[ωB97X-D3(BJ)] gaseous SiMe3(SH), name: trimethyl(sulfanyl)silane: Si–C distance (center to ligand) = 1.866 angstrom, distance between Si and S = 2.151 angstrom, θ_min(C–Si–C) = 110 °, ∠(C–Si–C)_max = 111 °, min ∠C-Si-S = 105 °, widest angle at silicon between Si–C and Si–S bonds = 110 °
[ωB97X-D3(BJ)] the gas-phase ligand exchange SiHCl3 + Al(C2H5)3 → SiHCl2CH2CH3 + Al(C2H5)2Cl: d(Si–C) of the new bond in the first product = 1.85 angstrom, Mayer's bond order for the new silicon-carbon bond in the first-listed product = 1.10, Hirshfeld charge of Si in the first product = 0.36 e, length of the newly formed Al–Cl bond in the second product = 2.11 angstrom, Al–Cl Mayer bond order in the second product (new bond) = 1.14, charge on the aluminum centre in the second product by Hirshfeld partitioning = 0.56 e
[B3LYP-D4/C-PCM] the third transition state in the aqueous cleavage of the Si-C bond of Si(OH)F2-CH3 (a cluster model of a low-k organosilicate) by HF2⁻, 3 further explicit waters, etchant at 1 mol/L, associative path; at this point: 3 H transfers: distance between the central Si and the leaving C = 1.917 angstrom, modulus of the imaginary frequency ω_i = 512 cm^-1
[ωB97X-D3(BJ)] transition state of the gas-phase reaction Ru(C2H5)Cp(CO)2 + cyclo[CH2SiH2CH2SiH2] → Ru(CH2SiH2CH2SiH2CH2CH3)Cp(CO)2, singlet path, step 1 of 2; second reactant: a molecular model of a carbosilane ring of two Si; surface modeled: a low-k organosilicate: Si–C distance (bond formed in the reaction) = 3.20 angstrom, Mayer bond index of the Si-C bond that the reaction creates = 0.02
[ωB97X-D3(BJ)] the product complex of the gas-phase ligand exchange Al(CH3)2Cl + Si2H6 → AlH(CH3)Cl + CH3SiH2SiH3, singlet: Si–C distance (bond formed in the reaction) = 1.86 angstrom, Mayer bond index of the Si-C bond that the reaction creates = 1.15
[B3LYP-D4/C-PCM] intermediate in the aqueous cleavage of the Si-C bond of SiF3-CH3 (a cluster model of a low-k organosilicate) by F⁻, 2 further explicit waters, etchant at 1 mol/L, associative path; at this point: adduct: distance between the central Si and the leaving C = 1.861 angstrom
[B3LYP-D4/C-PCM] intermediate in the aqueous cleavage of the Si-C bond of Si(CH3)3-CH3 (a cluster model of a low-k organosilicate) by water, 3 further explicit waters, in pure water, dissociative path; at this point: with the bond broken and nothing in its place: distance between the central Si and the leaving C = 2.560 angstrom
[ωB97X-D3(BJ)] the reactant complex of the gas-phase reaction HfCpCl3 + SiH(NH2)3 → HfHCl3 + Si(NH2)3(cyclo[CHCHCHCHCH]), singlet; second reactant: a molecular model of a hydride on nitride; surface modeled: silicon nitride: Si–C distance (bond formed in the reaction) = 4.33 angstrom, Mayer bond index of the Si-C bond that the reaction creates = 0.00
[B3LYP-D4/C-PCM] first transition state in the aqueous cleavage of the Si-C bond of Si(OH)3-CH2SiH3 (a cluster model of SiC or SiCO) by OH⁻, 1 further explicit water, etchant at 1 mol/L, associative path; at this point: Si-O forms and H transfer: distance between the central Si and the leaving C = 1.868 angstrom, modulus of the imaginary frequency ω_i = 204 cm^-1, Si-O distance (forming bond) = 2.344 angstrom, bond angle between the attacking and departing groups = 86 °
[ωB97X-D3(BJ)] gaseous SiMe2(NHMe), name: dimethyl(methylamido)silicon: Si–C distance (center to ligand) = 1.881 angstrom, distance between Si and N = 1.733 angstrom, angle subtended at Si by two C atoms = 111 °, min ∠C-Si-N = 107 °, widest angle at silicon between Si–C and Si–N bonds = 109 °
[B3LYP-D4/C-PCM] the first transition state in the aqueous cleavage of the Si-C bond of Si(OH)3-CH3 (a cluster model of a low-k organosilicate) by NH2O⁻, 3 further explicit waters, etchant at 1 mol/L, associative path; at this point: Si-O forms: distance between the central Si and the leaving C = 1.861 angstrom, modulus of the imaginary frequency ω_i = 153 cm^-1, Si-O distance (forming bond) = 2.307 angstrom, bond angle between the attacking and departing groups = 83 °
[ωB97X-D3(BJ)] product-side complex on the gas-phase ligand-exchange pathway from Al(CH3)3 + Si2H6 to AlH(CH3)2 + CH3SiH2SiH3, singlet: Si–C distance (bond formed in the reaction) = 1.87 angstrom, Mayer bond index of the Si-C bond that the reaction creates = 1.14
[ωB97X-D3(BJ)] gaseous Si(vinyl)F⁻, doublet, anion of: fluoro(vinyl)silicon: Si–C distance (center to ligand) = 1.859 angstrom, distance between Si and F = 1.694 angstrom, ∠C–Si–F = 100 °
[ωB97X-D3(BJ)] gaseous Si(iPr)3, name: triisopropylsilicon: Si–C distance (center to ligand) = 1.904 angstrom, θ_min(C–Si–C) = 110 °, ∠(C–Si–C)_max = 112 °
[B3LYP-D4/C-PCM] second transition state in the aqueous cleavage of the Si-C bond of Si(OH)3-CH3 (a cluster model of a low-k organosilicate) by H3PO4, 3 further explicit waters, etchant at 1 mol/L, dissociative path; at this point: Si-O forms and 4 H transfers: distance between the central Si and the leaving C = 3.915 angstrom, modulus of the imaginary frequency ω_i = 57 cm^-1, Si-O distance (forming bond) = 3.063 angstrom, bond angle between the attacking and departing groups = 88 °
[B3LYP-D4/C-PCM] second transition state in the aqueous cleavage of the Si-C bond of SiF3-CH3 (a cluster model of a low-k organosilicate) by water, 2 further explicit waters, in pure water, associative path; at this point: H transfer: distance between the central Si and the leaving C = 1.846 angstrom, modulus of the imaginary frequency ω_i = 72 cm^-1
[B3LYP-D4/C-PCM] the intermediate in the aqueous cleavage of the Si-C bond of Si(OH)3-CH2SiH3 (a cluster model of SiC or SiCO) by F⁻, 4 further explicit waters, etchant at 1 mol/L, associative path; at this point: adduct: distance between the central Si and the leaving C = 1.884 angstrom, d(Si–F) of the new bond = 1.779 angstrom, ∠(new ligand–central atom–leaving group) = 91 °
[ωB97X-D3(BJ)] vapor-phase conversion of SiCl(CH3)3 and SiH3N(CH3)2 into SiCl(CH3)2(N(CH3)2) and SiH3CH3 via exchange of ligands: Si–C interatomic distance for the bond that reacts in the first reactant = 1.86 angstrom, MBO of the reacting Si–C bond in reactant 1 = 1.15, Si partial charge in the first reactant (Hirshfeld scheme) = 0.39 e, length of the reacting Si–N bond in the second reactant = 1.72 angstrom, BO_Mayer(Si–N) of the reacting bond in reactant 2 = 1.11, Si Hirshfeld charge (reactant 2) = 0.34 e
[B3LYP-D4/C-PCM] second transition state in the aqueous cleavage of the Si-C bond of Si(OH)3-C(SiH3)3 (a cluster model of SiC or SiCO) by acid hydrolysis with H3O⁺, 3 further explicit waters, etchant at 1 mol/L, associative path; at this point: Si-C breaks and 3 H transfers: distance between the central Si and the leaving C = 2.926 angstrom, modulus of the imaginary frequency ω_i = 97 cm^-1
[B3LYP-D4/C-PCM] intermediate in the aqueous cleavage of the Si-C bond of Si(OH)2F-CH2SiH3 (a cluster model of SiC or SiCO) by F⁻, 3 further explicit waters, etchant at 1 mol/L, associative path; at this point: adduct: distance between the central Si and the leaving C = 1.876 angstrom
[B3LYP-D4/C-PCM] second transition state in the aqueous cleavage of the Si-C bond of Si(OSiH3)(OH)2-CH3 (a cluster model of a low-k organosilicate) by HF, 3 further explicit waters, etchant at 1 mol/L, associative path; at this point: Si-C breaks and 3 H transfers: distance between the central Si and the leaving C = 2.067 angstrom, modulus of the imaginary frequency ω_i = 1252 cm^-1
[B3LYP-D4/C-PCM] first transition state in the aqueous cleavage of the Si-C bond of SiF3-CH(SiH3)2 (a cluster model of SiC or SiCO) by HF, 3 further explicit waters, etchant at 1 mol/L, associative path; at this point: Si-F forms and H transfer: distance between the central Si and the leaving C = 1.828 angstrom, modulus of the imaginary frequency ω_i = 170 cm^-1, Si-F distance (forming bond) = 2.416 angstrom, bond angle between the attacking and departing groups = 82 °
[B3LYP-D4/C-PCM] second intermediate in the aqueous cleavage of the Si-C bond of Si(CH3)2(OH)-CH3 (a cluster model of a low-k organosilicate) by acid hydrolysis with H3O⁺, 3 further explicit waters, etchant at 1 mol/L, dissociative path; at this point: with the bond broken and nothing in its place: distance between the central Si and the leaving C = 3.158 angstrom
[B3LYP-D4/C-PCM] first transition structure for hydrolytic scission of the Si-C bond of Si(NH2)3-CH2SiH3, a molecular model of SiCN, in water, 3 further explicit waters, in pure water, associative path; at this point: Si-O forms: distance between the central Si and the leaving C = 1.879 angstrom, modulus of the imaginary frequency ω_i = 112 cm^-1, Si-O distance (forming bond) = 2.587 angstrom, bond angle between the attacking and departing groups = 175 °
[ωB97X-D3(BJ)] gaseous SiMe2Cl2⁻, doublet, anion of: dichlorodimethylsilane (remark: the ion is at best metastable): Si–C distance (center to ligand) = 1.895 angstrom, Si–Cl distance (center to ligand) = 2.327 angstrom, angle subtended at Si by two C atoms = 108 °, ∠C–Si–Cl = 96 °, angle subtended at Si by two Cl atoms = 160 °
[ωB97X-D3(BJ)] the reactant complex of the gas-phase protolysis Si(CH3)3(N(CH3)2) + HCOOH → Si(CH3)2(N(CH3)2)(OCHO) + CH4, singlet: r_Si–C (bond cleaved in the reaction) = 1.87 angstrom, Si–C Mayer BO (bond cleaved in the reaction) = 1.16, r_H–O (bond cleaved in the reaction) = 1.03 angstrom, H–O Mayer BO (bond cleaved in the reaction) = 0.85, Si–O distance (bond formed in the reaction) = 3.55 angstrom, Mayer bond index of the Si-O bond that the reaction creates = 0.00
[ωB97X-D3(BJ)] gaseous SiEt(NMe2)2⁻, singlet, anion of: bis(dimethylamido)(ethyl)silicon: Si–C distance (center to ligand) = 1.956 angstrom, shortest Si–N bond length (central atom to ligand) = 1.803 angstrom, longest Si–N distance from the central atom to a ligand = 1.857 angstrom, min ∠C-Si-N = 97 °, widest angle at silicon between Si–C and Si–N bonds = 100 °, angle subtended at Si by two N atoms = 98 °
[B3LYP-D4/C-PCM] second intermediate in the aqueous cleavage of the Si-C bond of SiF3-CH2SiH3 (a cluster model of SiC or SiCO) by HF2⁻, 3 further explicit waters, etchant at 1 mol/L, associative path; at this point: adduct: distance between the central Si and the leaving C = 1.924 angstrom
[ωB97X-D3(BJ)] gaseous Si(nPr)(OMe)2, name: dimethoxo(propyl)silicon: Si–C distance (center to ligand) = 1.880 angstrom, shortest Si–O bond length (central atom to ligand) = 1.645 angstrom, longest Si–O distance from the central atom to a ligand = 1.658 angstrom, min ∠C-Si-O = 106 °, widest angle at silicon between Si–C and Si–O bonds = 111 °, angle subtended at Si by two O atoms = 106 °
[ωB97X-D3(BJ)] gaseous Si(iBu)F3, name: trifluoro(isobutyl)silane: Si–C distance (center to ligand) = 1.837 angstrom, Si–F distance (center to ligand) = 1.586 angstrom, min ∠C-Si-F = 111 °, widest angle at silicon between Si–C and Si–F bonds = 113 °, angle subtended at Si by two F atoms = 107 °
[ωB97X-D3(BJ)] transition state of the gas-phase reaction Hf(CH3)2Cp2 + SiH(OSiH3)3 → HfH(CH3)Cp2 + Si(CH3)(OSiH3)3, singlet path; second reactant: a molecular model of a hydride; surface modeled: silica: Si-C distance (forming bond) = 2.48 angstrom, MBO(Si···C) for the bond being formed = 0.33
[B3LYP-D4/C-PCM] first transition state in the aqueous cleavage of the Si-C bond of Si(OH)3-CH2SiH3 (a cluster model of SiC or SiCO) by F⁻, 3 further explicit waters, etchant at 1 mol/L, associative path; at this point: Si-F forms: distance between the central Si and the leaving C = 1.865 angstrom, modulus of the imaginary frequency ω_i = 136 cm^-1, Si-F distance (forming bond) = 2.129 angstrom, bond angle between the attacking and departing groups = 86 °